Calculations on the gas-phase protolysis Ru(CH3)Cp(CO)2 + N2H4 → Ru(NH2NH)(CH3)(CO)2 + CpH with PW6B95-D3(BJ)//ωB97X-D3(BJ) (remark: the same calculation in ωB97M-V missed its lab check on activation energies; the saddle lies below the separated products) yield an activation enthalpy at 298 K relative to the separated reactants on the singlet surface of 104.5 kJ/mol.
Calculations on N on O's site next to Zn on Al's site in α-Al2O3 [R-3c] (charge +1, spin 1/2, about C1 symmetry, nucleus: Al with 5 O at 1.85 to 1.96 Å and 1 N at 1.94 Å, 1.94 Å from the atom with the most spin) with r2SCAN on HSE06 geometries (remark: this charge is never the stable one; the isotropic part lacks core polarization) yield an isotropic hyperfine parameter a for ²⁷Al of -16.0 MHz and a b(²⁷Al) = (A∥ − A_iso)/2 of 1.77 MHz.
With DFT (r2SCAN), we obtain for an O atom (bonded to 2 In and 2 Zn; 2.92 Å from the defect) at interstitial H (charge -1; as a hydroxyl; nearest metals Zn at 2.4 Å, Zn at 2.5 Å, Zn at 2.6 Å, Zn at 2.8 Å and In at 3.3 Å) in amorphous In-Zn-O with In:Zn = 1:1 (remark: not checked against measurements; a learned potential made the glass; it may ionize in a larger cell; metals trap two of the electrons, and in HSE06 such forms are almost never as stable as charge +1; without the cell's charged background, about 0.2 eV higher per unit of positive charge; with the core hole its sign may differ) an O 1s binding energy shift without final-state effects, relative to the O average in the defect-free film of -0.16 eV and an O 1s BE shift (initial state only, same atom, defective minus pristine) of -0.07 eV.
With transition-state theory on r2SCAN+rVV10, we obtain for the etch step (*C)3Si(OH) + H2O(g) → (*C)2Si(OH)2 + *CH (H2O breaking the Si-C back bond) on H-covered 4H-SiC(0001) with one adatom bound to each topmost Si (0.98 nm² cell) (remark: this method missed its lab check on barriers; on the hexagonally stacked one of this polytype's two terraces) a log₁₀ of the barrier-crossing rate (s⁻¹ per free site) from the gas phase at 25 °C and 1 Torr of -43.5, a log₁₀ of the barrier-crossing rate (s⁻¹ per free site) from the gas phase at 250 °C and 1 Torr of -24.2, a log₁₀ of the barrier-crossing rate (s⁻¹ per free site) from the gas phase at 600 °C and 1 Torr of -13.9, a log10 of the rate constant in s⁻¹ for reaction from the adsorbed state at 25 °C of -40.2, a log10 of the rate constant in s⁻¹ for reaction from the adsorbed state at 250 °C of -18.6 and a log10 of the rate constant in s⁻¹ for reaction from the adsorbed state at 600 °C of -7.1.
With RPBE, we obtain for a single Ag adatom on the W(100) surface (remark: the same calculation in r2SCAN+rVV10 missed its lab check on barriers) a ΔE_hop, easy direction of 0.290 eV and a ΔE_hop, second easiest direction of 0.388 eV.
With r2SCAN on r2SCAN+rVV10 geometries, we obtain for a Cl atom (in Cl2S, which has no bond to the surface; bonded to S; one of 2 alike) of reacted SOCl2 (split into Cl2S (with no bond to the surface) and O (on Si)) on Si(100)-(2×1), with one OH and one H on each dimer, and every OH on the same side of the row (coverage 0.85 per nm²) (remark: the surface is metastable, as it has a lower form; other products may be lower) an initial-state Bader charge of Cl (no core hole) of -0.25 e and a difference between the highest and lowest initial-state Cl 2p3/2 shifts of like atoms of 0.30 eV.
With DD-PBE0 on r2SCAN+rVV10 geometries, we obtain for a perovskite CaTiO3 supercell of 8 formula units with 1 Ti replaced by In and another 1 by Ta (lowest arrangement found, stress-free, space group P1) (remark: not checked against measurements) a theoretical bandgap of 3.86 eV.
Calculations on C on O's site next to Ca on Hf's site in monoclinic HfO2 [P21/c] (in its lowest form at each charge) with DFT (r2SCAN) (remark: the pair may not be bound; its two charges lie on unlike sites or axes; not checked against measurements) yield a transition level (1-/3-) above Ev of 2.91 eV, a shift per unit pressure of the (-1/-3) defect level measured from the valence band edge, ET − EV of 18 meV/GPa and a pressure coefficient of the energy separation from the (-1/-3) level up to the CBM of -13 meV/GPa.
Calculations on B diffusion along the [1-100] symmetric tilt boundary with a (11-22) boundary plane in hcp Ru with DFT-PBEsol (remark: the same calculation in r2SCAN missed its lab check) yield a B_i migration barrier, [1-100] direction of 3.11 eV and a B_i migration barrier, [11-2-3] direction of 2.39 eV.
Calculations on a Co(Sn) center in tetragonal rutile SnO2 (net spin 3 μB at charge 0 and 4 μB at charge -1, in a metastable form at charge 0) with DFT (r2SCAN) (remark: a lower electronic state was found; such energies were too low in their lab check) yield a vertical transition energy for radiative electron capture, initial charge state 0 of 0.19 eV and a vertical excitation energy from the VBM to the defect level, initial charge state 0 of 1.59 eV.
With r2SCAN ΔSCF on r2SCAN+rVV10 geometries, we obtain for a surface Ta atom (bonded to 10 Ta, and to O of the adsorbate; 0.1 Å above the adsorbate-free surface's top heavy atom; one of 2 alike) beside intact adsorbed iPrOH on adsorbate-free Ta(110) (coverage 0.81 per nm²) (remark: at best metastable, as a reacted form is lower) a Ta 4f7/2 binding energy (referenced to the Fermi level, calibrated to one measured line) of 22.08 eV, a ΔBE(Ta 4f7/2) vs. the substrate peak of 0.52 eV, an initial-state Ta 4f7/2 chemical shift referenced to the substrate signal of 0.66 eV and a ΔBE_final(Ta 4f7/2) vs. substrate peak of -0.14 eV.
Calculations on an interstitial O atom near the interface of an Al2O3 layer on Ge(001) (1.5 Å into the Ge from interface 2, the lower (001) face of Ge against Al2O3, bonded to 2 Ge at charge 0, bonded to 1 Al + 2 Ge at charge -2) with hybrid DFT (HSE06) (remark: one site in one model) yield a net spin moment of the cell at charge 0 of 0.00 μB, a d(O–Ge), shortest bond of the O atom, q = 0 of 1.744 angstrom and an IAO charge of the O atom, charge state 0 of -0.84 e.